First-principles data

| compound | symmetry | case | theory | electron affinity [eV] |
|---|---|---|---|---|
| Ga5P2As2Sb | Imm2 | (100) surface, 4.0 Å film | PBEsol | 3.84 |
| CdHgS2 | R3m, rhombohedral | (11-20) facet, thickness t = 4.1 Å | HSE06@PBE | 3.83 |